When MoS⁻(g) → Mo⁻(g) + S(g) is calculated with ωB97M-V//ωB97X-D3(BJ) (remark: not checked against measurements), the energy change on dissociation at 0 K is 4.58 eV.
We ran ωB97M-V//ωB97X-D3(BJ) on RuCl(CO)⁺ → Cl⁺ + Ru(CO) in the gas phase (remark: not checked against measurements) and found that its energy change on dissociation at 0 K is 8.11 eV.
We ran ωB97M-V//ωB97X-D3(BJ) on AsFBr⁺ → F⁺ + AsBr in the gas phase (remark: not checked against measurements) and found that its energy change on dissociation at 0 K is 13.11 eV.
When the gas-phase dissociation CF3CHF⁻ → CF3⁻ + CHF (parent molecule: 1,2,2,2-tetrafluoroethyl radical) is calculated with ωB97M-V//ωB97X-D3(BJ) (remark: not checked against measurements), the energy change on dissociation at 0 K is 3.56 eV.